DFT results

With r²SCAN+rVV10, we obtain for polar orthorhombic (Pca21) ZrO2 with Nb on 3.12% of the cation sites and N on 1.56% of the anion sites (stress-free, one quasi-random Zr31NbO63N cell, uniform polarization reversal with the polar and spacer layers swapping roles) a mean anion displacement relative to the cations of 0.576 Å and an effective anion charge averaged over the switching path of -1.99 e.
With r²SCAN+rVV10, we obtain for polar orthorhombic (Pca21) ZrO2 with Be on 3.12% of the cation sites and compensating vacancies on 1.56% of the O sites (stress-free, one quasi-random Zr31BeO63 cell, uniform polarization reversal with oxygen crossing the cation planes, through Pbcm) a mean anion displacement relative to the cations of 0.747 Å and an effective anion charge averaged over the switching path of -2.02 e.
Calculations on polar orthorhombic (Pca21) HfO2 with Ti on 6.25% of the cation sites (biaxially strained (-2%) (001) film, single Hf30Ti2O64 SQS, coherent polarization reversal by exchange of the polar and nonpolar spacer layers) with r²SCAN+rVV10 yield a mean anion displacement relative to the cations of 0.605 Å and an effective anion charge averaged over the switching path of -2.03 e.
Calculations on strontium-doped HfO2 in the polar Pca2_1 phase, Sr on 3.12% of cation sites with compensating V_O on 1.56% of O sites ((001) film, +1% biaxial strain, Hf31SrO63 SQS cell, homogeneous polarization switching via Pbcm with O crossing the cation planes) with r²SCAN+rVV10 yield a mean anion displacement relative to the cations of 0.696 Å and an effective anion charge averaged over the switching path of -2.06 e.
With r²SCAN+rVV10, we obtain for HfO2 in the polar orthorhombic Pca2_1 structure with Si replacing 6.25% of the cations, the dopants filling adjacent (001) cation planes of the polar phase in turn (no applied stress, Hf30Si2O64 supercell, polarization reversed uniformly by way of the tetragonal phase) (remark: the tetragonal structure is distorted) a mean anion displacement relative to the cations of 0.484 Å and an effective anion charge averaged over the switching path of -1.95 e.
With r²SCAN+rVV10, we obtain for Gd,Nb-codoped polar orthorhombic ZrO2 (Pca2₁) with 6.25% Gd and 6.25% Nb on the cation sites (σ = 0, one Zr28Gd2Nb2O64 SQS supercell, coherent polarization reversal with polar/spacer layer exchange) a mean anion displacement relative to the cations of 0.574 Å and an effective anion charge averaged over the switching path of -1.98 e.
With r²SCAN+rVV10, we obtain for scandium-doped ZrO2 in the polar Pca2_1 phase, Sc on 6.25% of cation sites with compensating V_O on 1.56% of O sites ((001) film, +3% biaxial strain, Zr30Sc2O63 SQS cell, homogeneous polarization switching via Pbcm with O crossing the cation planes) a mean anion displacement relative to the cations of 0.774 Å and an effective anion charge averaged over the switching path of -2.09 e.
Calculations on aluminum-doped HfO2 in the polar Pca2_1 phase, Al on 6.25% of cation sites with compensating V_O on 1.56% of O sites (biaxially strained (+2%) (111) film, single Hf30Al2O63 SQS, coherent polarization reversal by exchange of the polar and nonpolar spacer layers) with r²SCAN+rVV10 yield a mean anion displacement relative to the cations of 0.408 Å and an effective anion charge averaged over the switching path of -1.92 e.